| Compound | System | Functional | Remark | FS segregation energy with the solute staying at the site exposed by cleavage, substitutional site in bulk Ru as zero (negative = bound) [eV] |
|---|---|---|---|---|
| hcp Ru Σ7 (21-30)[0001] symmetrical tilt grain boundary with Mg impurity | one solute atom per 0.61 nm² | DFT-r2SCAN | not checked against measurements; the host has moments that may be an artifact | -1.99 |